r²SCAN molecular dynamics predicts that one impact of a neutral 50 eV Ar atom on self-supported h-BN sheet one atomic layer thick (incident at 75° from the normal, on a line that passes 1.94 Å from N at the top and 1.56 Å from B at the top, slab at 0 K) (remark: not checked against measurements; one trajectory, not a mean) has a number of unhealed bond breaks in the slab of 0.00.

r²SCAN molecular dynamics gives one impact of a neutral 75 eV Ar atom on Si(100)-(2×1), with one F on each dimer atom (incident along the normal, aimed at a point 0.1 Å from the highest atom, which is F, on a line that passes 0.11 Å from F 1.5 Å above the top and 0.60 Å from Si at the top, slab at 0 K) (remark: not checked against measurements; an atom ended towards the impact's periodic image; the slab is thin for this impact; not converged with the k-mesh; one trajectory, not a mean) a N_broken, slab bonds still broken between remaining atoms after relaxing of 21 and a count of newly formed bonds among the remaining slab atoms after relaxation of 20.